Compound & Space group & Case & Functional & Remark & Surface energy [J/m2] \\
\hline
RuAl4(111) slab & P-421c & - & r2SCAN & - & 1.50 \\
fluoroperovskite CsCaF3(210) slab & - & - & r2SCAN & - & 0.59 \\
Co2GaAl(001) slab & P4/mmm & - & r2SCAN & - & 2.51 \\
NbIrSi(10-10) slab & P-62m & - & r2SCAN & - & 2.52 \\
CaFeO(AsO4) & P212121 & (011) surface & r2SCAN+U & perhaps lowered by a distortion & 0.87 \\
Hf2Ta2C3(001) slab & C2/m & - & r2SCAN & - & 2.52 \\
NdNi2Sn2(101) slab & P4/nmm & non-spin-polarized & r2SCAN & - & 1.27 \\
CdZnS2(110) slab & I-42d & - & r2SCAN & - & 0.50 \\
ThTe & Pm-3m & (210) surface & r2SCAN+rVV10 & - & 1.20 \\
SmAlO3(001) slab & Pnma & - & r2SCAN & - & 1.81 \\
Mo6Ni7(01-12) slab & R-3m & - & r2SCAN & - & 2.72 \\
Sr17MnCu18P18 & P3m1 & (10-10) surface & r2SCAN & - & 0.81 \\
double perovskite Ba2LuSbO6(211) slab & - & - & r2SCAN & - & 1.61 \\
CaNi6Ge4(10-11) slab & P-6m2 & non-spin-polarized & r2SCAN & - & 1.40 \\
LaAg2Al2(103) slab & P4/nmm & - & r2SCAN & - & 1.13 \\
Hg12Cd11VO24(001) slab & C2/m & - & r2SCAN & - & 0.61 \\
Sc3Ni2Ir(01-11) slab & P-3m1 & - & r2SCAN+rVV10 & - & 1.89 \\
Fe3Pd(111) slab & Fm-3m & - & r2SCAN & - & 2.22 \\
Ca3SnSe4(112) slab & P4/mmm & - & r2SCAN+rVV10 & - & 0.61 \\
Hf3OsCu2(10-12) slab & P-3m1 & - & PBEsol & - & 2.04 \\
La3B2N5(010) slab & P21/c & - & r2SCAN & - & 1.08 \\
Cu3SiO4(001) slab & Cccm & - & r2SCAN+U+rVV10 & - & 1.20 \\
ScSi2 & I41/amd & (114) surface & r2SCAN & - & 1.17 \\
Ti2Al(110) slab & I4/mcm & - & r2SCAN & - & 1.69 \\
Zr2AlSi2(310) slab & P4/mbm & - & r2SCAN & - & 1.37 \\
Ti2Ga(10-12) slab & P63/mmc & - & r2SCAN & - & 1.86 \\
NbIrZn(311) slab & F-43m & - & r2SCAN & - & 1.40 \\
Ag2Ga2TeSe3 & C2 & (110) surface & r2SCAN & - & 0.34 \\
ZnMnSnO4(100) slab & P4122 & - & r2SCAN+U & - & 1.31 \\
CoSn2 & I4/mcm & (112) surface & r2SCAN & - & 0.71 \\
rock-salt HfN & Fm-3m & (100) surface & r2SCAN+rVV10 & - & 1.98 \\
RbK3Li12Si4O16(101) slab & I4/m & - & r2SCAN & may be polar & 0.74 \\